Computed values

Within r2SCAN+rVV10, VSn2Se4Te2 (C2/m) (remark: not the ground state; without LO-TO splitting) is found to have a highest optical phonon frequency at Γ of 225 cm^-1. MgCdSi2Sb2As2 (C2) was studied in PBEsol, where its E_f equals -0.06 eV atom⁻¹.